First-principles data

Crystal; Symmetry; Case; Theory; Median mean free path of heat-carrying phonons [nm]; κ-weighted median phonon speed [km s⁻¹]; Median lifetime of heat-carrying phonons [ps]
InAlSb2; R3m; at 600 K; r2SCAN+rVV10; 53; 2.0; 30
trigonal KNiIO6; No. 149; temp. 600 K; r2SCAN; 11; 3.0; 3.7
NiSnF4; P-1; at 300 K; r2SCAN+U; 2.6; 1.9; 1.6
CoNb2O6; Pbcn; at 600 K; r2SCAN+U; 13; 3.2; 3.6